When Cr<sub>C</sub> in 4H-SiC (4H polytype, quasi-cubic C site, neutral charge state with 2 unpaired electrons, Cr relaxed off-site into an interstitial–vacancy-like pair) is calculated with r2SCAN, the interatomic distance between Cr and the 4th nearest of the silicon atoms neighboring it or its starting position is 2.64 Å and the Cr–Si bond-stretching force constant (4th closest Si atom among the neighbours of Cr and of its original site) is 0.0 eV/Å².